Fe2MgSc3 (101) in P4/mmm, 11.9 Å film; HSE12s (remark: doubtful: it includes the strain energy of another functional's geometry); E_surf -1.0 J/m²
CoGeW in P31m, substitutional Sb impurity at the Ge site (9-fold site), 1 in 9; GGA-PBEsol; near-Fermi-level density of states (DOS, window half-width ≈ 0.4 eV) 1.031 states/eV per atom; spin polarization around the Fermi energy -8.86 %; total spin magnetic moment of the cell 5.579 Bohr magnetons; maximum atom-resolved spin moment 0.511 Bohr magnetons
AsAuTe in Pca2_1, nanosheet, 1 layer; r²SCAN+D3(BJ); E_vac − E_CBM 4.0 eV
NSr (110) in C2/m, 9.0 Å film; GGA-PBEsol; workfunction 2.2 eV
Al6FeGe2 (10-10) in P-62m, 17.5 Å film; WC (remark: doubtful: it includes the strain energy of another functional's geometry); E_surf 0.8 J/m²
LuBiO4 in C2/c, neutral He interstitial, 24-atom cell; HSE06 hybrid DFT; calculated largest energy gap near the Fermi level 3.167 eV; calculated gap between the highest occupied and lowest unoccupied levels 2.299 eV
Ti2WSi2 in P4/mbm, (101) surface, 10.6 Å film; HISS+SOC (remark: doubtful: it includes the strain energy of another functional's geometry); E_surf 2.9 J/m²
CaSc4Ga5 in P4/mmm, (110) surface, 4.8 Å film; GGA-PBEsol; E_surf 1.2 J/m²
CoMgSc2 in P4/mmm, substitutional Zr impurity at the Sc site, 1 in 16; r2SCAN meta-GGA; total spin magnetic moment of the cell 9.193 Bohr magnetons; maximum atom-resolved spin moment 1.481 Bohr magnetons
BCrF6In in P1; HSE06 hybrid DFT; power reflection coefficient at 589 nm 5.026 %; refractive index n (λ = 589 nm) 1.578; imaginary refractive index (589 nm) 0.000; refractive index n (λ = 193 nm) 1.929; imaginary refractive index (193 nm) 0.971
Nb3GaC2 in P63/mmc, Zr substituting for Nb (3-fold site), 1 in 24; r2SCAN meta-GGA; near-Fermi-level density of states (DOS, window half-width ≈ 0.4 eV) 0.306 states/eV per atom
PtBr2I2 in C2/m, S substituting for Br, 1 in 10; DFT-LDA; total spin magnetic moment of the cell 1.077 Bohr magnetons; maximum atom-resolved spin moment 0.466 Bohr magnetons
GeO2 (001) in C2/m, 10.5 Å film; GGA-PBEsol; E_vac − E_CBM 5.8 eV
C2NbSi (100) in Pmn2_1, 7.9 Å film; GGA-PBEsol; E_surf 2.0 J/m²
Co3Ta (100) in I4/mmm, 3.6 Å film; GGA-PBEsol; E_surf 3.1 J/m²
Nb4W5Mo in P4/mmm, (101) surface, 12.5 Å film; GGA-PBEsol; near-Fermi-level density of states (DOS, window half-width ≈ 0.2 eV) 0.839 states/eV per atom
HgSSe2Zn2 in Cm; Stillinger-Weber (force field); G_VRH 27.12 GPa; VRH Young's modulus 71.99 GPa; Poisson's ratio (Voigt–Reuss–Hill average) 0.327; longitudinal wave speed cL in a polycrystal 4.145 km/s; transverse wave speed cT in a polycrystalline solid 2.100 km/s; θD from elastic constants 244.8 K
ordered HfS0.5Se1.5 in Pmn2_1, nanosheet, 1 layer; mTASK; E_vac − E_CBM 4.4 eV
Y3CuO6 in P-1, Sc substituting for Y (6-fold site), 1 in 9; HSE06 hybrid DFT; substitution energy 0.1 eV
Ba2Ga10IrRh3 in Cm; r2SCAN meta-GGA; near-Fermi-level density of states (DOS, window half-width ≈ 0.4 eV) 0.424 states/eV per atom; mixing enthalpy with respect to Immm BaIr2Ga5 and Immm BaRh2Ga5 -0.155 meV atom⁻¹
NbSe5Te3W3 in Cm, neutral vacancy on the Te sublattice (site 3 of 3), 24-atom cell; rev-vdW-DF2; near-Fermi-level density of states (DOS, window half-width ≈ 0.4 eV) 0.394 states/eV per atom
Au8Cu2Mn (001) in C2/m, 12.1 Å film; r2SCAN meta-GGA; workfunction 4.6 eV
Cl2Ti in C2/m, nanosheet, 2 layers; DFT-LDA; E_vac − E_CBM 4.6 eV
AlRhRuTi (110) in F-43m, 8.5 Å film; HSE06 hybrid DFT; workfunction 4.3 eV
alpha-Sn in Fd-3m, substitutional Lu, 6.25% Lu; SCAN; near-Fermi-level density of states (DOS, window half-width ≈ 0.4 eV) 0.341 states/eV per atom
cubic TeZn, substitutional Be impurity at the Zn site, 1 in 16; r2SCAN meta-GGA; substitution energy 0.3 eV
AlPS4 in C2/m, sheet, 2 layers; r²SCAN+D4; CBM effective mass 0.48 m_0
Al2As2GaSb in P1, substitutional Zn impurity at the Ga site (next to 3 As and 1 Sb), 1 in 4; HSE06 hybrid DFT; calculated largest energy gap near the Fermi level 1.010 eV; calculated gap between the highest occupied and lowest unoccupied levels 0.000 eV
O4ScV in C2/c, substitutional Ru impurity at the vanadium site, 1 in 4; vdW-DF; total spin magnetic moment of the cell 1 Bohr magnetons; maximum atom-resolved spin moment 0.548 Bohr magnetons
MgO3V in Cmcm, substitutional Ga impurity at the Mg site, 1 in 6; r²SCAN+D3(BJ)-ATM; total spin magnetic moment of the cell 7 Bohr magnetons; maximum atom-resolved spin moment 1.412 Bohr magnetons
Ga2TiZr2 in P4/mbm; HSE06 hybrid DFT; total magnetic moment per atom 0.5 μ_B/atom
ordered W0.5Mo0.5Si (110) in P4mm, 13.4 Å film; optB86b-vdW; near-Fermi-level density of states (DOS, window half-width ≈ 0.2 eV) 0.465 states/eV per atom